Computed values

orthorhombic Rb2CrCl5·H2O in No. 62; r²SCAN+U; highest magnetic moment on any atom: 2.53 Bohr magnetons; saturation magnetization: 0.00 T; ferromagnetic stabilization energy relative to the lowest competing magnetic order: -1 meV per magnetic atom
Ca5Zr3Ge6SiTeO28 in P1; DFT-r2SCAN; electronic dielectric permittivity εel (r2SCAN meta-GGA): 3.91
rhombohedral Y9C in No. 166; DFT-r2SCAN; D_calc: 4.42 g/cm^3; E_hull (compound itself excluded from the hull): 4 meV atom⁻¹; E_coh: 4.59 eV/atom; Fermi-level density of states: 0.71 per eV per atom
orthorhombic Zn3GeO4 in No. 19; DFT-r2SCAN; ΔHf: -1.56 eV/atom
FeTaO4 in Pca21; DFT-r2SCAN; theoretical band gap Eg: 1.90 eV
rhombohedral InCrMo2O6 in No. 146; r²SCANh; theoretical smallest direct band-gap energy Eg,dir: 2.63 eV; D_calc: 6.68 g/cm^3; E_hull (compound itself excluded from the hull): 82 meV atom⁻¹
triclinic Sr3RhO5 in No. 2; DFT-r2SCAN; volume per atom: 14.5 Å^3/atom
LiSbS2 in P-3m1; DFT-HSE06; theoretical band gap Eg: 1.51 eV
monoclinic Mg3GeO5 in No. 11; DFT-r2SCAN; magnetic moment: 0.00 Bohr magnetons per atom
trigonal MnFe6In3GaTiO18 in No. 149; r²SCAN+U; ΔHf: -1.92 eV/atom
orthorhombic Co2CuGe3 in No. 65; DFT-r2SCAN; magnetic moment: 0.00 Bohr magnetons per atom
cubic TiPdSb in No. 216, double counting: fixed, kelvin: 600; PBEsol+DMFT at 600 K with a fixed double counting, paramagnetic; band gap of the paramagnetic state from DMFT: 0.0 eV; DMFT mass renormalization: 1.50; DMFT Sommerfeld coefficient Cel/T per formula unit: 17.8 mJ/(mol K²); largest long-lived local moment of the paramagnet along a single axis from dynamical mean-field theory: 0.70 Bohr magnetons; largest DMFT instantaneous local moment m_inst along the spin quantisation axis: 1.73 Bohr magnetons
hexagonal LiPtSb in No. 194; DFT (LDA); magnetic moment: 0.00 Bohr magnetons per atom
GaMoO3 in R-3; r²SCAN+U; ΔHf: -2.03 eV/atom
GdTi4Fe5 in P4/m; DFT-r2SCAN; volume per atom: 15.0 Å^3/atom
orthorhombic HfTe2O5F2 in No. 67; G0W0 from r²SCAN (with r²SCAN's spin-orbit coupling added); theoretical spin-orbit-corrected G0W0 minimum direct gap: 5.82 eV; theoretical G0W0+SOC direct–fundamental gap difference: 0.00 eV
rhombohedral LiNbMoB6 in No. 160; DFT-r2SCAN; volume per atom: 8.6 Å^3/atom
Be2B in I4/mcm; DFT-r2SCAN; bulk modulus B: 167 GPa [measured: Be2B (Fm-3m): bulk modulus 124 GPa (298 K, adiabatic)]
triclinic Al2V2O7 in No. 2; DFT-r2SCAN; volume per atom: 9.4 Å^3/atom
chalcopyrite MgGeAs2, light: sun, lifetime: 1, gap: HSE06, bands: semilocal; HSE06, with r²SCAN's spin-orbit correction; theoretical energy gap of the cell's light-absorbing material: 1.46 eV
Au2RuMoO6 in P1; DFT-r2SCAN; ΔHf: -1.15 eV/atom
tetragonal Sr2CrOsO6 in No. 124; r²SCAN+U; ΔHf: -2.45 eV/atom
orthorhombic VWO4 in No. 65; r²SCAN+U; D_calc: 7.57 g/cm^3; E_hull (compound itself excluded from the hull): -17 meV atom⁻¹
Mn3FeAl11 in P1; DFT-r2SCAN; bulk modulus B: 109 GPa